DFT results

Crystal	Case	Method	Remark	Ground-state QTAIM charge of Si [e]
bare β-Si3N4(0001)	surface Si atom (bonded to 3 N, and to Xe of the adsorbate; 0.4 Å below the adsorbate-free surface's top heavy atom) beside reacted XeF2 (split into Xe (on Si) and 2 × F (on Si)), coverage 0.67 per nm²	r²SCAN on r²SCAN+rVV10 geometries	the surface is metastable, as it has a lower form; other products may be lower	2.89